| compound | space group | system | method | remark | result |
|---|---|---|---|---|---|
| tetragonal Mn2Fe4Al3In3 intermetallic | I4/mmm, tetragonal | - | HISS | - | calculated band gap 0.00 eV |
| ZrNb2C | Cmmm | - | DFT-r2SCAN | - | volume 16.4 Å³/atom |
| SrSF6 | C2 | - | DFT-PBEsol | without LO-TO splitting | highest zone-center phonon frequency 749 cm-1 |
| trigonal radium strontium selenide RaSr2Se3 | P-3m1, trigonal | +2% biaxial strain in the (11-20) plane, other dimensions held | M05-2X | - | calculated smallest direct gap 5.466 eV |
| tetragonal SrScIn intermetallic | P4/nmm, tetragonal | - | DFT-PBEsol | - | volume 31.0 Å³/atom |
| rhombohedral scandium indium gallium nitride Sc3In3GaN7 | R3m, rhombohedral | - | DFT-HSE06 | - | calculated band gap 1.71 eV |
| ScGe | Pnma | - | DFT-PBEsol | - | formation energy -0.90 eV/atom |
| tetragonal cadmium arsenide CdAs2 | I4122, tetragonal | - | DFT-PBEsol | - | shear modulus (Hill average) 20.26 GPa; Young's modulus (Hill average) 52.90 GPa; elastic constant C11 51.03 GPa; elastic constant C12 38.88 GPa; elastic constant C13 36.97 GPa; elastic constant C33 91.67 GPa |